Computed values

At the rev-vdW-DF2//r2SCAN+rVV10 level, the etch step (*O)3Si(OH) + H2O(g) → (*O)2Si(OH)2 + *OH (H2O breaking the Si-O back bond, with a neighbouring group of the surface as the proton's relay) on α-cristobalite SiO$_{2}$(101) with 4.9 NH$_{2}$ per nm² (periodic slab with a lateral area of 1.63 nm²) (remark: r2SCAN+rVV10 missed its lab check on barriers; a higher saddle may lie on the way; the surface is metastable, as it has a lower form) shows an E(TS) − E(adsorbed reactants) of 1.70 eV, a transition-state energy relative to the separated reactants of 1.19 eV and an E$_{a}$,rev of 1.15 eV.

At the r2SCAN+rVV10 level, the etch step (*N)SiF3 + HF(g) → *NH + SiF4(g) (HF breaking the last Si-N back bond; once the site has reacted with 2 HF; the site also has a dative bond to *NH2) on Si$_{3}$N$_{4}$ (amorphous, surface NH$_{2}$: 4.3 nm⁻², surface NH: 4.3 nm⁻²) (scission of the 1.73 Å bond at five-coordinate Si, initially bound to F (1.61, 1.61, 1.63 Å) and N (1.73, 2.15 Å), 1.16 nm² cell) (remark: this method missed its lab check on barriers; a barrierless path may exist; its edge-sharing tetrahedra may be unusually reactive; one patch of a glass that a learned potential made; one site of one small amorphous model; the saddle covers only part of the step; the surface is metastable, as it has a lower form) shows an E(TS) − E(adsorbed reactants) of 1.32 eV, a transition-state energy relative to the separated reactants of 0.43 eV and a reverse barrier from an intermediate of 1.77 eV.

At the rev-vdW-DF2//r2SCAN+rVV10 level, the etch step F2(g) → F (on a further Ge and a further Ge) + F (on the site's neighbour Ge), with the surface's Ge-Ge parted (the first reaction of F2 near the Si-Ge back bond of (*Ge)(*GeF)(*Si)SiF) on Si0.5Ge0.5(100)-(2×1), with one F on each dimer atom (near the site: one Ge that starts bonded to Si at 2.39, Ge at 2.44, Ge at 2.44 and Ge at 2.45 Å, 1.22 nm² cell) (remark: r2SCAN+rVV10 missed its lab check on barriers; another bond may react more easily; one random arrangement of the alloy) shows an E(TS) − E(adsorbed reactants) of 0.01 eV, a transition-state energy relative to the separated reactants of -0.21 eV, an E$_{a}$,rev of 4.40 eV and an effective barrier (largest energy rise from an earlier to a later state along the pathway) of 0.01 eV.

According to rev-vdW-DF2//r2SCAN+rVV10, the reaction SiH2CH3* + H* → SiH2* + CH4(g) (elimination from an adsorbed fragment; the group's CH3 leaves with the other site's H) at the two atoms of one dimer (Ge-SiH2CH3 and Ge-H) on otherwise H-passivated Ge(001)-2×1 surface (2.56 nm² slab cell) (remark: not checked against measurements) has an activation energy from the start of the reaction path of 2.30 eV.